hydrogen at the Σ3 (111) coherent twin boundary with a [11̄0] tilt axis in fcc iridium, interstitial, 3.12 solute atoms per nm² by r2SCAN + Landauer transport (remark: this method missed its lab check on pure metals' clean boundaries; the solute hardly binds there; the solute's site lies off the boundary plane; may not be converged) -> impurity-induced excess boundary resistance (resistance × area) 0.0132 fΩ m², area-normalized resistance 0.111 fΩ m², average electron reflection coefficient 17.4 %, areal Landauer conductance 1.564 ×10¹⁵ S/m²
CH₃(ads) on (Al,Ir)-terminated IrAl(110) with F preadsorbed at 9.8 nm⁻², 1.02 nm² cell by rev-vdW-DF2 (remark: the surface itself rearranges; the layer rearranges into a higher form than its reference, and a lower one may exist; an adsorbed state may be short-lived; the layer has a lower arrangement that the search missed; the search may have missed a lower arrangement of the layer; may include a further rebuilding of the surface) -> shortest C-Ir distance (adsorbate C, surface Ir) 2.24 angstrom, shortest C-Al distance (adsorbate C, surface Al) 2.36 angstrom, shortest H-Al distance (adsorbate H, surface Al) 2.03 angstrom, max. C-H bond length (adsorbate) 1.13 angstrom
the reaction Si2Cl6* → 2 SiCl3* on Si/Ti-terminated C54-TiSi2(131) (axes a < b < c) by rev-vdW-DF2 (remark: not checked against measurements) -> ΔE_rxn (species adsorbed separately) -3.04 eV
pristine (1̄11) facet of m-ZrO₂, I atom (bonded to Hf) of intact adsorbed HfI4, coverage 0.75 per nm² by r2SCAN ΔSCF on r2SCAN+rVV10 geometries (remark: its lab check passed, but had no case like this) -> I 3d5/2 core ionization energy (relative to the vacuum level of the surface with no adsorbate, calibrated using one experimental peak) 623.88 eV
TiAl in P4/mmm, Cl trapped at a vacancy of Ti by RPBE on rescaled r2SCAN geometries (remark: not checked against measurements; run without spin, though r2SCAN would give the crystal moments) -> log10 of the vacancy-to-host-atom ratio at which half of the chlorine is trapped at 100 °C -34.4, log10 of the vacancy-to-host-atom ratio at which half of the chlorine is trapped at 400 °C -19.7, log10 of the vacancy-to-host-atom ratio at which half of the chlorine is trapped at 800 °C -12.9
the gas-phase protolysis Rh(cod)Cp + PH3 → Rh(PH2)(cod) + CpH, cod: 1,5-cyclooctadiene by ωB97X-D3(BJ) -> Rh–P internuclear separation for the new bond in the first-listed product 2.28 angstrom, Mayer's bond order for the new rhodium-phosphorus bond in the first-listed product 1.05, first product's Hirshfeld charge on rhodium 0.28 e, length of the new hydrogen–carbon bond in the second reaction product 1.11 angstrom, Mayer bond index for the H-C bond formed in the second product 0.92
non-crystalline InGaZnO₄, reaction Zn-O + HBr → Zn-Br + H-O of one molecule with one Zn-O bond, at one 2.05 Å bond picked for a low transition state, with the attacked Zn bonded to 4 O, and the leaving O to 2 Ga and 2 Zn at angles of 99°, 113° and 126° to the bond by r2SCAN+rVV10 (remark: a learned potential made the glass; other bonds change too; the molecule falls apart with no barrier) -> ZPVE contribution to the reaction energy ΔEr (w.r.t. the gas-phase reactant and guest-free glass) 0.17 eV
initially bare GaN(101̄0), after replacing 4.1 N per nm² by 3 F each, reaction N(surface) + 3 HF(g) → 3 F(surface) + NH3(g), 0.99 nm² cell by RPBE//r2SCAN+rVV10 (remark: not checked against measurements) -> mean differential reaction energy over the range from zero to this coverage -2.83 eV, coverage-averaged reaction energy, 3.0 nm⁻² → this coverage -2.39 eV
Pb adatom on free-standing O-doped 1H-MoSe₂ monolayer (one upper-face Se replaced by O) by r2SCAN+rVV10 (remark: this method missed its lab check) -> E_bind at the most favourable binding site, free-atom reference, positive when bound 1.36 eV, relative energy of the permeation transition state (reference: isolated atom) 3.91 eV, adsorption energy at the most stable site relative to bulk Pb, negative if more stable than the bulk 1.74 eV, ΔETS for passing through the sheet (ref. bulk Pb) 7.01 eV, energy of the most strongly bound site measured from the adatom state on the pristine sheet -0.31 eV, transition-state energy for passing through the sheet, relative to an adatom on the pristine sheet 4.96 eV
amorphous Ta₂O₅ surface with an OH density of 4.7 nm⁻², reaction O-Ti(OiPr)3* + H2O → O-Ti(OH)(OiPr)2* + iPrOH (co-reactant's ligand exchange; following O-H* + Ti(OiPr)4 → O-Ti(OiPr)3* + iPrOH; the grafted Ti is bonded to two O and one OH of the surface), 1.27 nm² cell by transition-state theory on r2SCAN+rVV10 (remark: this method missed its lab check on barriers; one patch of a glass that a learned potential made; the barrier may be largely the molecule's release from another site; the products lie above the transition state) -> log₁₀ of the first-order rate constant for reaction from the adsorbed state, in s⁻¹, at 300 °C 5.5, log₁₀ of the first-order rate constant for reaction from the adsorbed state, in s⁻¹, at 400 °C 6.5
V_O near the interface of orthorhombic Hf₀.₅Zr₀.₅O₂ with its (100) face on amorphous Al₂O₃, 2.1 Å into the orthorhombic Hf0.5Zr0.5O2 from interface 1, total charge +1, reaction: H in the O vacancy → the vacancy + H on a nearby anion by r2SCAN + transition-state theory with a kT/h prefactor (remark: one path at one site in one model; not checked against measurements) -> log10 kf (kf in s⁻¹, ZPE-corrected) at 125 °C -26.4, log10 kf (kf in s⁻¹, ZPE-corrected) at 400 °C -10.1
Si–Ge bond oxidation in SiH₂(GeH₃)-GeH₃ (SiGe cluster model) by aqueous H₂O₂, 6 further explicit waters, etchant at 1 mol/L, multistep oxidation by PBE0-D3(BJ)/SMD//B3LYP-D4 (remark: this method missed its lab check; ωB97M-V's barriers for Ge and SiGe are far above those from measured etch rates) -> effective activation Gibbs energy at 25 °C (maximum rise above the lowest preceding minimum, reactants included) 109.0 kJ mol⁻¹, log10 of the Eyring rate constant per bond (s⁻¹) at 25 °C and 1 M etchant -6.3